(001)-oriented monoclinic HfO₂ after surface hydroxylation (7.6 × 10¹⁴ OH/cm² in bridging sites), Cl atom (bonded to Al; accepting an H bond from O; one of 2 alike) of intact adsorbed AlCl3, at a coverage of 0.95/nm² / PBEsol ΔSCF on r2SCAN+rVV10 geometries (remark: its lab check passed, but had no case like this; at best metastable, as a reacted form is lower) / core-level Cl 2p3/2 binding energy (from the vacuum level of the adsorbate-free surface, calibrated to one measured line): 204.26 eV
bare α-Al2O3(1-102), Cl atom (bonded to Hf) of intact adsorbed HfCl4, coverage 0.82 per nm² / HSE06 ΔSCF on r2SCAN+rVV10 geometries (remark: its lab check passed, but had no case like this) / core-level Cl 2p3/2 binding energy (from the vacuum level of the adsorbate-free surface, calibrated to one measured line): 203.45 eV
(0001) face of low quartz (α-SiO₂), terminated by geminal silanols at 9.7 per nm², Cl atom (bonded to Ga; one of 3 alike) of intact adsorbed GaCl3, at a coverage of 0.70/nm² / r2SCAN ΔSCF on r2SCAN+rVV10 geometries (remark: its lab check passed, but had no case like this) / core-level Cl 2p3/2 binding energy (from the vacuum level of the adsorbate-free surface, calibrated to one measured line): 204.73 eV
Cl-covered Si(100)-p(2×1) with all dimers doubly occupied (one Cl per dimer Si), surface Cl atom (bonded to Si, and to Al of the adsorbate; 0.2 Å below the adsorbate-free surface's top heavy atom) beside intact adsorbed AlHMe2, at a coverage of 0.85/nm² / HSE06 ΔSCF on r2SCAN+rVV10 geometries (remark: its lab check passed, but had no case like this; at best metastable, as a reacted form is lower) / core-level Cl 2p3/2 binding energy (from the vacuum level of the adsorbate-free surface, calibrated to one measured line): 205.13 eV
O(2×1)/W(110) with threefold-hollow adsorption at θ_O = 0.5, Cl atom (bonded to 3 W of the surface) of the adsorbed product of the step TiCl4 → TiCl3* + Cl*, at a coverage of 0.88/nm² / r2SCAN ΔSCF on r2SCAN+rVV10 geometries (remark: its lab check passed, but had no case like this; the product may have lower forms) / core-level Cl 2p3/2 binding energy (from the Fermi level, calibrated to one measured line): 199.05 eV
hydroxylated monoclinic ZrO2(-111), with 4.5 bridging OH per nm², Cl atom (bonded to Al) of intact adsorbed AlCl3, coverage 0.75 per nm² / HSE06 ΔSCF on r2SCAN+rVV10 geometries (remark: its lab check passed, but had no case like this; a bond of the surface opens) / core-level Cl 2p3/2 binding energy (from the vacuum level of the adsorbate-free surface, calibrated to one measured line): 202.66 eV
(100)-oriented Si₀.₅Ge₀.₅ with a bare surface (tilted dimers, p(2×2) superstructure), Cl atom (bonded to Si; Cl-Si 2.11 Å; one of 4 alike) of intact adsorbed Si2Cl6, at a coverage of 0.82/nm² / HSE06 ΔSCF on r2SCAN+rVV10 geometries (remark: its lab check passed, but had no case like this; one random arrangement of the alloy; at best metastable, as a reacted form is lower) / core-level Cl 2p3/2 binding energy (from the vacuum level of the adsorbate-free surface, calibrated to one measured line): 203.97 eV